Computed values

AsGa, vacancy-Sn pair (v_Ga–Sn_Ga), charge -1, spin 1/2, about C1 symmetry, nucleus: As with 4 Ga at 2.45 to 2.48 Å, 4.09 Å from the atom with the most spin
functional: PBEsol on HSE06 geometries
remark: probably depends on the cell's size; sensitive to the k-mesh
arsenic-75 quadrupolar coupling constant C_Q: 8.64 MHz
∫(ρ↑ − ρ↓) dV over the atom's Voronoi cell: 0.040 electrons